DFT results

Within rev-vdW-DF2//r2SCAN+rVV10, the etch step (*O)2SiF(OH) + HF(g) + NH3(g) → (*O)SiF2(OH) + *OH + NH3(g) (HF breaking the Si-O back bond, with NH3 as the proton's relay) on α-quartz SiO2(0001) with 9.7 OH per nm², all in geminal Si(OH)2 pairs (1.44 nm² cell) (remark: not checked against measurements; a proton is already shared or passed in the adsorbed state) is found to have a ΔE_co-ads of the two molecules prior to reaction (negative means binding) of -1.37 eV.